formula, system, theory, remark, result
dissociative electron attachment to gas-phase GaHF yielding F⁻ and GaH, -, ωB97M-V//ωB97X-D3(BJ), not checked against measurements, thermodynamic threshold (T = 0 K) 0.62 eV
gas-phase ligand-exchange reaction NbF₅ + AlH(CH₃)₂ → NbHF₄ + Al(CH₃)₂F, -, ωB97X-D3(BJ), -, "ΔrS(298 K, 1 bar) 12.9 J/(mol K); ZPE contribution to the enthalpy of reaction 4.1 kJ/mol"
a-Ga-Zn-O (cation ratio Ga:Zn = 5:1), "Ga atom (bonded to 5 O; 3.88 Å from the defect) at an O vacancy (charge +2; the missing O was bonded to 2 Ga and 2 Zn; nearest metals Ga at 2.2 Å, Ga at 2.4 Å, Zn at 2.5 Å, Zn at 2.7 Å and Ga at 3.0 Å)", DFT (r2SCAN), such values missed their lab check; a learned potential made the glass; includes a lasting rearrangement of the glass, C_Q(⁷¹Ga) 4.6 MHz; asymmetry parameter η of the electric field gradient tensor 0.75
the reaction Al(CH3)F* → Al(CH3)* + F* on Rh(211), -, RPBE//rev-vdW-DF2, this method puts whole depositions too far uphill, energy of reaction with all species adsorbed separately 0.23 eV
amorphous Al₂O₃ with 7.2 OH groups/nm², "surface O atom (bonded to O and 2 Al; 1.9 Å below the adsorbate-free surface's top heavy atom) beside reacted XeF2 (split into Xe (with no bond to the surface) and 2 × F (on Al)), at a coverage of 0.90/nm²", r2SCAN ΔSCF on r2SCAN+rVV10 geometries, "its lab check passed, but had no case like this; one small patch, and a learned potential made the glass; the surface is metastable, as it has a lower form; other products may be lower; less sure, as electrons probably drifted into a level that the hole pulls down", O 1s core-electron binding energy (CEBE) from the adsorbate-free substrate's vacuum level on a scale anchored to one measured line 538.65 eV; O 1s BE shift from the substrate signal 2.62 eV; final-state contribution to the O 1s core-level shift relative to the substrate peak 0.04 eV
isolated neutral C–N atom pair, "lowest potential curve found, separated-atom asymptote set to zero", scalar-relativistic CCSD(T), not checked against measurements, two-body interaction energy at 0.6 Å separation 68.35 eV; two-body interaction energy at 0.7 Å separation 30.91 eV; two-body interaction energy at 0.8 Å separation 10.49 eV; two-body interaction energy at 0.9 Å separation -0.097 eV; two-body interaction energy at 1 Å separation -5.161 eV
W-substitutional Mo in freestanding ML 2H-WS₂, -, hybrid DFT (HSE06), "such sites, shapes and spins missed their lab check", "net spin magnetic moment (q = 0) 0.0 μB; dNN(Mo–S), q = 0 2.40 Å; atomic charge of Mo by Bader partitioning, total charge 0 1.27 e"
held-flat layered hexagonal Al₀.₇₅Sc₀.₂₅N with 6.25% O substituting on the anion sublattice and 2.08% charge-compensating vacancies on the cation sublattice, "σ = 0, single SQS configuration, Al₃₅Sc₁₂N₄₅O₃", DFT (r2SCAN), not checked against measurements, total energy relative to the wurtzite structure 130.4 meV per formula unit